We ran PBEsol ΔSCF on r2SCAN+rVV10 geometries on a surface Mo atom (bonded to 10 Mo, and to N and Si of the adsorbate; 0.2 Å above the adsorbate-free surface's top heavy atom; one of 2 alike) beside intact adsorbed SiH2(NHtBu)2 on bare Mo(110) (coverage 0.65 per nm²) (remark: its lab check passed, but had no case like this; at best metastable, as a reacted form is lower) and found that its core-level Mo 3d5/2 binding energy (from the Fermi level, calibrated to one measured line) is 227.82 eV and its core-level Mo 3d5/2 binding-energy shift (relative to the substrate's own line) is -0.08 eV.